Calculated properties

Sc2S3 [Fddd], neutral S vacancy (V_S), Wyckoff position 16e at (0.37, 0.12, 0.12), S-rich limit
functional: r2SCAN
formation energy without structural relaxation: 4.59 eV
change in total magnetization: 0.0 μ_B

parkerite-type Rh3Bi2Se2, neutral Bi vacancy (V_Bi), 4i, frac. coords. 0.48 0 0.21, μ_Bi at the Bi-rich limit
functional: r2SCAN
formation energy without structural relaxation: 2.00 eV
change in total magnetization: 0.0 μ_B

orthorhombic Ba2SiO4, neutral Ba vacancy (V_Ba), Ba-rich chemical potential, lattice site 4c, frac. coords. [0.34, 0.25, 0.92]
functional: r2SCAN
formation energy without structural relaxation: 10.36 eV
change in total magnetization: 1.9 μ_B

BiSb3Te6 [R-3m], neutral Sb vacancy (V_Sb), Sb-rich limit
functional: r2SCAN+rVV10
formation energy without structural relaxation: 1.28 eV

GaAlAsP [R3m], neutral P vacancy, P-rich
functional: r2SCAN
formation energy without structural relaxation: 4.36 eV
change in total magnetization: 1 μ_B

Zr4NiP [P4/mcc], neutral P vacancy, P-rich
functional: r2SCAN
formation energy without structural relaxation: 3.52 eV
change in total magnetization: 0.0 μ_B

Ti7VN8 [Fm-3m], neutral N vacancy, site 24e at 0.25 0 0, N-rich
functional: r2SCAN
formation energy without structural relaxation: 3.19 eV
change in total magnetization: -0.5 μ_B

BaBiNbO6 [P-31c], neutral Bi vacancy, Bi-rich
functional: r2SCAN
formation energy without structural relaxation: 10.43 eV
change in total magnetization: 1 μ_B

MgAl2Si2 [P-3m1], neutral Al vacancy (V_Al), Al-rich limit
functional: r2SCAN
formation energy without structural relaxation: 1.91 eV

Ti3NiAl2O [Fd-3m], neutral Ti vacancy (V_Ti), Ti-rich limit
functional: r2SCAN
formation energy without structural relaxation: 2.91 eV
change in total magnetization: 0.0 μ_B

YSi3 [I4/mmm], neutral Y vacancy, site 4d at 0 0.5 0.25, Y-rich
functional: r2SCAN
formation energy without structural relaxation: 2.98 eV

Mg2Ir3Sb [P-3m1], neutral Mg vacancy, Mg-rich
functional: r2SCAN
formation energy without structural relaxation: 2.03 eV
change in total magnetization: 0.0 μ_B